Calculated properties

## hexagonal Ag2Au3BPt3 (No. 189)
r2SCAN results
volume per atom: 15.7 Å³ per atom

## orthorhombic Al12Co10Li7Sr (No. 38)
r2SCAN results
⟨γ⟩_Wulff: 0.66 J/m2
Wulff area fraction of the main facet family: 69 %
flatness of the equilibrium crystal shape: 4.41
elongation of the equilibrium morphology: 1
sphericity (Wulff construction): 0.64
nanoparticle formation energy (size 5 nm): -0.239 eV per atom

## hexagonal CsO2Y (No. 194)
HSE06 results
volume per atom: 18.4 Å³ per atom

## tetragonal Cu2LiS4Sb (001) (No. 121)
r2SCAN+rVV10 results
remark: may be polar
E_surf: 0.88 J/m2

## NaLi2VSi4O12 (P-1)
HSE06 results
computed bandgap: 4.57 eV

## chalcopyrite BeSb2Si (213) (No. 122)
r2SCAN+rVV10 results
remark: may be polar
E_surf: 1.07 J/m2

## rhombohedral AlPSeZn (No. 160)
the study of doping limits (r2SCAN+rVV10, against HSE06's band edges) results
n-type dopability limit below the conduction-band minimum (CBM): 0.60 eV
p-type pinning energy relative to the VBM: 0.64 eV
minimum of the electron and hole doping limits: 0.60 eV

## VCoB3 (Cmcm), (101) surface, no spin
r2SCAN results
E_surf: 2.65 J/m2